Simulation summary

MoVF6Cl2 [Fm-3m] by GGA-PBE (remark: not the ground state) => E_f -1.69 eV atom⁻¹